First-principles data

compound & space group & functional & remark & result \\
\hline
Ba3Ni2O4(PO4)2 & C2/m & r2SCAN+U & the magnetic order is undecided & largest atomic magnetic moment 0.88 Bohr magnetons; spontaneous magnetization 0.00 T; abs((N_↑ − N_↓)/(N_↑ + N_↓)) at E$_{F}$ 81 %; lowest energy among non-FM spin configurations, referenced to FM 4 meV per magnetic atom \\
Rb2OsTaO6 & P63mc & r2SCAN & - & largest atomic magnetic moment 1.25 Bohr magnetons; spontaneous magnetization 0.00 T; lowest energy among non-FM spin configurations, referenced to FM -64.2 meV per magnetic atom \\
Cs2Co2O5 & P-3c1 & r2SCAN & - & largest atomic magnetic moment 2.64 Bohr magnetons; spontaneous magnetization 0.00 T; lowest energy among non-FM spin configurations, referenced to FM -526.9 meV per magnetic atom \\
LiO$_{3}$ & Fdd2 & r2SCAN & - & largest atomic magnetic moment 0.31 Bohr magnetons; spontaneous magnetization 0.28 T; lowest energy among non-FM spin configurations, referenced to FM 5.3 meV per magnetic atom \\
F$_{3}$Mn$_{2}$ & P$\bar{3}$m1 & r2SCAN+U & - & largest atomic magnetic moment 4.29 Bohr magnetons; spontaneous magnetization 0.00 T; lowest energy among non-FM spin configurations, referenced to FM -107 meV per magnetic atom \\
PbOs2O6 & P-31m & r2SCAN & - & largest atomic magnetic moment 1.15 Bohr magnetons; spontaneous magnetization 0.00 T; lowest energy among non-FM spin configurations, referenced to FM -296 meV per magnetic atom \\
BeN$_{5}$Ta$_{4}$ & R3m & r2SCAN & the magnetic order is undecided & largest atomic magnetic moment 0.17 Bohr magnetons; spontaneous magnetization 0.00 T; abs((N_↑ − N_↓)/(N_↑ + N_↓)) at E$_{F}$ 0.0 % \\
IrLiO$_{3}$ & C2/c & r2SCAN & - & largest atomic magnetic moment 0.76 Bohr magnetons; spontaneous magnetization 0.00 T; lowest energy among non-FM spin configurations, referenced to FM -9.4 meV per magnetic atom \\
Rb2TiVCl6 & P-3m1 & r2SCAN+U & - & largest atomic magnetic moment 2.47 Bohr magnetons; spontaneous magnetization 0.00 T; lowest energy among non-FM spin configurations, referenced to FM -1 meV per magnetic atom \\
CeIr$_{4}$MoSi$_{2}$ & Immm & r2SCAN & - & largest atomic magnetic moment 0.61 Bohr magnetons; spontaneous magnetization 0.00 T; abs((N_↑ − N_↓)/(N_↑ + N_↓)) at E$_{F}$ 0.0 %; lowest energy among non-FM spin configurations, referenced to FM -1 meV per magnetic atom \\
K2RuSbO6 & P23 & r2SCAN & the magnetic order is undecided & largest atomic magnetic moment 1.56 Bohr magnetons; spontaneous magnetization 0.08 T; lowest energy among non-FM spin configurations, referenced to FM -1 meV per magnetic atom \\
CrH$_{2}$O$_{4}$Sc & Fdd2 & HSE06 & - & largest atomic magnetic moment 2.48 Bohr magnetons; spontaneous magnetization 0.00 T; lowest energy among non-FM spin configurations, referenced to FM -4 meV per magnetic atom \\
Fe$_{2}$Li$_{10}$N$_{7}$ & P1 & r2SCAN & - & largest atomic magnetic moment 1.32 Bohr magnetons; spontaneous magnetization 0.19 T; lowest energy among non-FM spin configurations, referenced to FM 4 meV per magnetic atom \\
O$_{4}$TiV$_{2}$ & Imma & r2SCAN+U & - & largest atomic magnetic moment 2.10 Bohr magnetons; spontaneous magnetization 0.45 T; lowest energy among non-FM spin configurations, referenced to FM -43.4 meV per magnetic atom \\
Al$_{3}$Co$_{3}$Cr$_{2}$O$_{12}$ & R3 & r2SCAN & - & largest atomic magnetic moment 2.34 Bohr magnetons; spontaneous magnetization 0.00 T; lowest energy among non-FM spin configurations, referenced to FM -98 meV per magnetic atom \\
Cl$_{4}$CuLi$_{2}$ & C2/m & r2SCAN & - & largest atomic magnetic moment 0.58 Bohr magnetons; spontaneous magnetization 0.00 T; lowest energy among non-FM spin configurations, referenced to FM -6 meV per magnetic atom \\